Formula; Space group; Case; Method; Remark; Result
Ta-V-W-Fe compound Ta2V2WFe; P4mm, tetragonal; -; r2SCAN+rVV10; doubtful; "density of electronic states g(E) within roughly 0.2 eV on either side of the Fermi level 0.669 states/eV per atom; largest single-site spin moment (m_max) 1.994 μB"
LaCuO3; R-3c; -; SCAN; -; density of electronic states g(E) within roughly 0.2 eV on either side of the Fermi level 0.258 states/eV per atom
W-Co-Al compound WCo3Al2; P4/mmm, tetragonal; +1.5% (001) biaxial strain, out-of-plane dimension fixed; r2SCAN+rVV10; -; "density of electronic states g(E) within roughly 0.2 eV on either side of the Fermi level 0.433 states/eV per atom; elastic strain energy 9.115 meV/atom; average of the two in-plane principal stresses (tension taken as positive) 7.962 GPa"
cobalt antimony sulfide (CoSbS); Pmn21, orthorhombic; lattice parameters set to CoAsS values; DFT-PBEsol; -; density of electronic states g(E) within roughly 0.2 eV on either side of the Fermi level 0.132 states/eV per atom
iron silver oxide (FeAgO4); I-4, tetragonal; lattice parameters set to RuAgO4 values; OFR2; -; "density of electronic states g(E) within roughly 0.2 eV on either side of the Fermi level 0.587 states/eV per atom; spin polarisation of the electronic states near the Fermi level 85.65 %; largest single-site spin moment (m_max) 0.789 μB"
Ti-Cr compound TiCr2; Fd-3m, cubic; +3% (001) biaxial strain, out-of-plane dimension fixed; DFT (r2SCAN); -; "density of electronic states g(E) within roughly 0.2 eV on either side of the Fermi level 0.502 states/eV per atom; elastic strain energy 32.53 meV/atom; average of the two in-plane principal stresses (tension taken as positive) 12.24 GPa"
zirconium platinum antimonide (Zr6PtSb2); P-62m, hexagonal; (11-20) biaxial strain, ε = +3.6%; DFT (r2SCAN); -; "density of electronic states g(E) within roughly 0.2 eV on either side of the Fermi level 0.719 states/eV per atom; elastic strain energy 33.85 meV/atom; average of the two in-plane principal stresses (tension taken as positive) 6.413 GPa"
strontium ruthenium phosphide (SrRuP); P4/nmm, tetragonal; (001) biaxial strain, ε = -2.4%; SCAN; -; density of electronic states g(E) within roughly 0.2 eV on either side of the Fermi level 0.490 states/eV per atom
Y-Cu-Ga compound Y2CuGa; Fm-3m, cubic; -; SCAN; -; "density of electronic states g(E) within roughly 0.2 eV on either side of the Fermi level 0.604 states/eV per atom; average Fermi velocity 3.449 10⁵ m/s"
MgZrNi2; Fm-3m; +1.5% shear strain between [001] and [110]; hybrid DFT (HSE06); -; "density of electronic states g(E) within roughly 0.2 eV on either side of the Fermi level 0.535 states/eV per atom; average Fermi velocity 6.197 10⁵ m/s; elastic strain energy 0.564 meV/atom; shear stress 0.854 GPa"
Hf3ZrCN3; I4mm, tetragonal; -; DFT (r2SCAN); -; density of electronic states g(E) within roughly 0.2 eV on either side of the Fermi level 0.251 states/eV per atom
Al-Sc-Ru compound AlSc3Ru2; P4/mmm, tetragonal; -; vdW-DF2; -; density of electronic states g(E) within roughly 0.2 eV on either side of the Fermi level 0.559 states/eV per atom